Computed values

Be on Ga's site in beta-Ga2O3 (C2/m) (tetrahedral Ga site, charge +1) was studied in r²SCAN, where its Be–O distance (4th nearest O atom) equals 1.68 Å and its bond-stretching force constant k between Be and its 4th closest O atom equals 4.3 eV/Å².